Computed values

HSE06 predicts that a platinum-on-copper substitution (PtCu) in Cu2HgGeSSe3 (Cm, monoclinic) (1 in 8) (remark: doubtful: it includes the strain energy of another functional's geometry) has a substitution energy E_sub of 1.73 eV.

PBEsol predicts that a mercury-on-indium substitution (HgIn) in rock-salt InAs (Fm-3m, cubic) (1 in 16) has a substitution energy E_sub of 0.55 eV.

vdW-DF2 predicts that Nb substituting for Mo (site 1 of 2) in alpha-NiMoO4 (C2/m) (1 in 4) (remark: doubtful: it includes the strain energy of another functional's geometry) has a substitution energy E_sub of -1.08 eV.

HSE06 gives Cd substituting for Al (14-fold site) in Ru2PtAl3 (Cmmm) (1 in 12) a substitution energy E_sub of 3.30 eV.

HSE06 predicts that a gold-on-silver substitution (AuAg) in AgCu7 (Cmmm, orthorhombic) (1 in 4) (remark: doubtful: it includes the strain energy of another functional's geometry) has a substitution energy E_sub of -0.54 eV.

PET-OMat-S (machine-learned potential) gives a phosphorus-on-bismuth substitution (PBi) in GeBi2Te4 (R-3m, rhombohedral) (1 in 8) (remark: doubtful: it includes the strain energy of another functional's geometry) a substitution energy E_sub of 1.01 eV.

SevenNet-l3i5 (machine-learned potential) gives a cobalt-on-germanium substitution (CoGe) in stannite Cu2ZnGeTe4 (1 in 4) a substitution energy E_sub of 1.05 eV.

SevenNet-0 (machine-learned potential) gives a gold-on-cobalt substitution (AuCo) (16-fold site) in ZrCo5 (F-43m, cubic) (1 in 20) a substitution energy E_sub of -0.36 eV.

BEEF-vdW predicts that a cobalt-on-nickel substitution (CoNi) in MnFe4Pt3Ni2 (C2/m, monoclinic) (1 in 6) (remark: doubtful: it includes the strain energy of another functional's geometry) has a substitution energy E_sub of 0.47 eV.

r²SCAN gives a silicon-on-arsenic substitution (SiAs) (site 2 of 2) in Cs2Mo3As3 (P-6m2, hexagonal) (1 in 12) a substitution energy E_sub of 1.43 eV.

r2SCAN+D3(BJ)-ATM gives a sodium-on-barium substitution (NaBa) in Ba3W2O9 (R-3c, rhombohedral) (1 in 6) (remark: doubtful: it includes the strain energy of another functional's geometry) a substitution energy E_sub of 5.61 eV.

LDA gives I substituting for Se in P2Se (P21/m) (1 in 8) (remark: doubtful: it includes the strain energy of another functional's geometry) a substitution energy E_sub of 0.29 eV.

r²SCAN predicts that a zinc-on-silver substitution (ZnAg) in La2Ag2O5 (C2/m, monoclinic) (1 in 8) has a substitution energy E_sub of -2.32 eV.

optB88-vdW gives a scandium-on-calcium substitution (ScCa) in hR6-CaSi2 (1 in 8) (remark: doubtful: it includes the strain energy of another functional's geometry) a substitution energy E_sub of 0.47 eV.

PBEsol predicts that a lead-on-indium substitution (PbIn) in Ti3Ir4In (P4/mmm, tetragonal) (1 in 4) has a substitution energy E_sub of 1.32 eV.

PBEsol gives a hydrogen-on-oxygen substitution (HO) (4-fold site) in CaSc2MoO6 (R3, rhombohedral) (1 in 24) a substitution energy E_sub of 4.26 eV.